Simulation summary

With B3PW91, we obtain for ScAgCrWO8 (space group I-4m2, tetragonal) (remark: doubtful: it includes the strain energy of another functional's geometry) a mixing energy relative to ScAgCr2O8 and ScAgW2O8 in the I-4m2 structure of 39.32 meV/atom.